Calculated properties

Calculations on Al31VO48 (R3) with r2SCAN meta-GGA yield a formation energy of -3.28 eV per atom.